{"compound": "CN overlayer on tetragonal MoSi2(110) (mixed Mo/Si termination)", "system": "A = 1.25 nm²", "method": "rev-vdW-DF2", "Φ(θ = 0.8 nm⁻²) [eV]": 4.64, "average Bader charge per adsorbate at a coverage of 0.8 nm⁻² [e]": -1.48, "Φ(θ = 2.4 nm⁻²) [eV]": 6.61, "average Bader charge per adsorbate at a coverage of 2.4 nm⁻² [e]": -0.76, "Φ(θ = 5.6 nm⁻²) [eV]": 7.74, "average Bader charge per adsorbate at a coverage of 5.6 nm⁻² [e]": -0.78}
{"compound": "adlayer of acac on Ni/Si-terminated NiSi(010) (axes b < a < c)", "system": "1.16 nm² cell, acac: acetylacetonate", "method": "rev-vdW-DF2", "remark": "at best metastable in rev-vdW-DF2; a forced packing, past saturation", "Φ(θ = 5.2 nm⁻²) [eV]": 3.50, "average Bader charge per adsorbate at a coverage of 5.2 nm⁻² [e]": -1.02}
{"compound": "an adlayer of NH on Cu(111)", "system": "0.9 nm² cell", "method": "rev-vdW-DF2", "remark": "the surface itself rearranges; at best metastable in rev-vdW-DF2; may be far too high, as forms that rebuild the surface were set aside", "Φ(θ = 10.0 nm⁻²) [eV]": 3.72, "average Bader charge per adsorbate at a coverage of 10.0 nm⁻² [e]": -0.75, "Φ(θ = 11.1 nm⁻²) [eV]": 3.92, "average Bader charge per adsorbate at a coverage of 11.1 nm⁻² [e]": -0.70}
{"compound": "Au", "space_group": "Fm-3m", "system": "free-standing 1.91 nm thick (111) film, 8 atomic layers", "method": "RPBE on rescaled r2SCAN geometries", "remark": "this method missed its lab check on elements' work functions", "Φ [eV]": 4.97}
{"compound": "clean (100)-oriented TiN surface", "system": "full inhibitor layer of N,N-dimethylaniline (bound by PhNMe2 → C8H10N* + ½ H2), in-plane cell area 1.78 nm², areal density of 2.2 molecules/nm²", "method": "r2SCAN+rVV10", "remark": "its electronic state is in doubt", "work function (WF) [eV]": 2.99}
{"compound": "adsorbed layer of N atoms on Al/Rh-terminated RhAl(110)", "system": "A = 1.01 nm²", "method": "rev-vdW-DF2", "remark": "the surface itself rearranges", "Φ(θ = 5.9 nm⁻²) [eV]": 4.79, "average Bader charge per adsorbate at a coverage of 5.9 nm⁻² [e]": -1.73, "Φ(θ = 7.9 nm⁻²) [eV]": 4.63, "average Bader charge per adsorbate at a coverage of 7.9 nm⁻² [e]": -1.74, "Φ(θ = 9.9 nm⁻²) [eV]": 4.85, "average Bader charge per adsorbate at a coverage of 9.9 nm⁻² [e]": -1.71}
{"compound": "adlayer of MoCp on Mo(111)", "system": "A = 1.55 nm²", "method": "rev-vdW-DF2", "Φ(θ = 4.5 nm⁻²) [eV]": 3.86, "average Bader charge per adsorbate at a coverage of 4.5 nm⁻² [e]": -0.28}
{"compound": "adlayer of atomic P on Si-terminated PtSi(011) (axes b < a < c)", "system": "A = 1.58 nm²", "method": "rev-vdW-DF2", "remark": "the surface itself rearranges", "Φ(θ = 12.7 nm⁻²) [eV]": 5.09, "average Bader charge per adsorbate at a coverage of 12.7 nm⁻² [e]": -0.22, "Φ(θ = 15.2 nm⁻²) [eV]": 4.63, "average Bader charge per adsorbate at a coverage of 15.2 nm⁻² [e]": -0.14}
{"compound": "C adatom overlayer on Ru(0001)", "system": "A = 1.02 nm²", "method": "rev-vdW-DF2", "Φ(θ = 7.9 nm⁻²) [eV]": 5.97, "average Bader charge per adsorbate at a coverage of 7.9 nm⁻² [e]": -0.52, "Φ(θ = 9.8 nm⁻²) [eV]": 5.98, "average Bader charge per adsorbate at a coverage of 9.8 nm⁻² [e]": -0.47, "Φ(θ = 11.8 nm⁻²) [eV]": 5.95, "average Bader charge per adsorbate at a coverage of 11.8 nm⁻² [e]": -0.43}
{"compound": "pseudomorphic Zn on Os(0001)", "system": "2 monolayers", "method": "r2SCAN+rVV10", "surface work function [eV]": 4.61, "min. distance, first deposited layer to substrate osmium atoms [Å]": 2.69, "first-layer Bader charge per atom [e]": 0.14, "surface-layer spin moment per atom, magnitude, from Hirshfeld analysis [μ_B]": 0.00}
{"compound": "Ag(111) substrate with a pseudomorphic Fe coating", "system": "film thickness of 3 monolayers", "method": "r2SCAN+rVV10", "surface work function [eV]": 4.16, "min. distance, first deposited layer to substrate silver atoms [Å]": 2.75, "first-layer Bader charge per atom [e]": 0.20, "surface-layer spin moment per atom, magnitude, from Hirshfeld analysis [μ_B]": 3.17, "d-band center of the top layer relative to the Fermi level [eV]": -1.28}
{"compound": "Cp/CoAl(110) (Al/Co-terminated)", "system": "A = 1.6 nm²", "method": "rev-vdW-DF2", "remark": "a forced packing, past saturation", "Φ(θ = 5.0 nm⁻²) [eV]": 4.45, "average Bader charge per adsorbate at a coverage of 5.0 nm⁻² [e]": -0.64}
{"compound": "aluminum (110) surface, bare before adsorption, with 17.8 × 10¹⁴ Br atoms/cm² adsorbed", "system": "cell area 0.90 nm²", "method": "rev-vdW-DF2//r2SCAN+rVV10", "remark": "a rebuilt layer, which a real surface needn't reach; r2SCAN+rVV10 missed its lab check on level shifts", "surface work function [eV]": 5.55, "Φ(modified) − Φ(unmodified) [eV]": 1.29}
{"compound": "an adlayer of atomic Co on Co/Si-terminated CoSi2(110)", "system": "1.21 nm² cell", "method": "rev-vdW-DF2", "remark": "the surface itself rearranges; lies above a mixture of thinner and denser layers in rev-vdW-DF2; may be far too high, as forms that rebuild the surface were set aside", "Φ(θ = 19.8 nm⁻²) [eV]": 5.16, "average Bader charge per adsorbate at a coverage of 19.8 nm⁻² [e]": -0.14}
{"compound": "F adsorbed on clean cubic TaN(100), coverage 5.2 nm⁻²", "system": "cell area 0.77 nm²", "method": "rev-vdW-DF2//r2SCAN+rVV10", "remark": "r2SCAN+rVV10's magnetism here may be an artefact; the starting surface has a lower form", "surface work function [eV]": 5.66, "Φ(modified) − Φ(unmodified) [eV]": 2.14}
{"compound": "adsorbed layer of Cl atoms on Al/Ru-terminated RuAl(110)", "system": "A = 1.01 nm²", "method": "rev-vdW-DF2", "remark": "a forced packing, past saturation", "Φ(θ = 15.8 nm⁻²) [eV]": 6.17, "average Bader charge per adsorbate at a coverage of 15.8 nm⁻² [e]": -0.41}
{"compound": "Ni(100) substrate with a pseudomorphic Rh coating", "system": "film thickness of 3 monolayers", "method": "r2SCAN+rVV10", "surface work function [eV]": 5.31, "min. distance, first deposited layer to substrate nickel atoms [Å]": 2.59, "first-layer Bader charge per atom [e]": -0.08, "surface-layer spin moment per atom, magnitude, from Hirshfeld analysis [μ_B]": 0.11, "d-band center of the top layer relative to the Fermi level [eV]": -2.19}
{"compound": "WC", "space_group": "P-6m2", "system": "suspended 0.46 nm diameter [10-10]-oriented nanowire, 8-atom W4C4 repeat unit", "method": "DFT (r2SCAN)", "remark": "this method missed its lab check on elements' work functions; partly reconstructed from the ideal cut; counted from a Fermi level inside its gap", "Φ [eV]": 5.06}
{"compound": "Al3Sc", "space_group": "Pm-3m", "system": "unsupported (111) film with a thickness of 1.18 nm, made, 5-layer slab", "method": "RPBE on rescaled r2SCAN geometries", "remark": "this method missed its lab check on elements' work functions", "Φ [eV]": 4.14}
{"compound": "Pd(111) substrate with a pseudomorphic Co coating", "system": "1 ML coverage", "method": "r2SCAN+rVV10", "remark": "the program warned about an electronic state; the slab's magnetism may be an artefact", "surface work function [eV]": 4.70, "min. distance, first deposited layer to substrate palladium atoms [Å]": 2.54, "first-layer Bader charge per atom [e]": 0.20, "surface-layer spin moment per atom, magnitude, from Hirshfeld analysis [μ_B]": 2.16, "d-band center of the top layer relative to the Fermi level [eV]": -1.66}
{"compound": "Ir", "space_group": "Fm-3m", "system": "free-standing 0.92 nm diameter [111] nanowire, 31 atoms per repeat", "method": "PBEsol on rescaled r2SCAN geometries", "remark": "this method missed its lab check on elements' work functions", "Φ [eV]": 5.25}
{"compound": "an adlayer of NH on Al/Ir-terminated IrAl(110)", "system": "1.02 nm² cell", "method": "rev-vdW-DF2", "remark": "the surface itself rearranges", "Φ(θ = 13.7 nm⁻²) [eV]": 3.79, "average Bader charge per adsorbate at a coverage of 13.7 nm⁻² [e]": -1.17}
{"compound": "Al3Ti", "space_group": "I4/mmm", "system": "unsupported (001) film with a thickness of 1.07 nm, made, D022 structure, 5 atomic layers, both faces Al-terminated", "method": "PBEsol on rescaled r2SCAN geometries", "remark": "this method missed its lab check on elements' work functions", "Φ [eV]": 4.26}
{"compound": "an adlayer of CH on Ni(111)", "system": "0.85 nm² cell", "method": "rev-vdW-DF2", "Φ(θ = 9.4 nm⁻²) [eV]": 4.04, "average Bader charge per adsorbate at a coverage of 9.4 nm⁻² [e]": -0.38, "Φ(θ = 10.6 nm⁻²) [eV]": 3.92, "average Bader charge per adsorbate at a coverage of 10.6 nm⁻² [e]": -0.36, "Φ(θ = 11.8 nm⁻²) [eV]": 3.81, "average Bader charge per adsorbate at a coverage of 11.8 nm⁻² [e]": -0.35}